First-principles data

crystal	symmetry	case	functional	remark	result
Y₂Sc₃N₅ (yttrium scandium nitride)	R3̄m	-1.5% equibiaxial strain in (0001)	DFT-PBE	-	cell volume per atom 12.5 Å³ per atom
Ba2Hf2O5S	I4/mmm	-	SevenNet-0 (machine-learned potential)	-	B_0 143 GPa
Hf₅C₄N	R3̄m	-	DFT-r2SCAN	-	cell length a 3.265 Å; length of lattice vector c 39.90 Å; crystallographic density D_x 12.91 g/cc; average distance from each atom to its closest neighbor 2.279 Å; shortest center-to-vertex distance in the N coordination polyhedron 2.327 Å; longest N bond length in the first coordination shell 2.327 Å
LaGe₂SbTe₅	P3m1	-	DFT-PBE	-	calculated E_g^dir 0.676 eV
Zn5HgSTe5	Cm	-	DFT-PBE	doubtful: it includes the strain energy of another functional's geometry	formation energy from the elements -0.41 eV/atom
LaLuO3	P3m1	+1.6% uniaxial strain along [0001]	DFT-PBE	-	cell volume per atom 14.8 Å³ per atom
KLaHf₂Se₆ (potassium lanthanum hafnium selenide)	P4/mmm	-	DFT-PBE	-	cell volume per atom 28.1 Å³ per atom
intermetallic MgRh₂Al	Fm3̄m	-	PW91	without LO-TO splitting	highest-frequency Γ mode without LO–TO splitting 343 cm-1